DFT results

- substitutional Mo at the Ru site of the Σ5 (310)[001] symmetric tilt grain boundary in CsCl-type RuAl, X_Ru substitutional at the GB, distance to GB plane 1.2 Å, one X atom per 0.84 nm²: r²SCAN (remark: not checked against measurements) ΔE_seg from a substitutional site in bulk RuAl (negative = attractive) 0.02 eV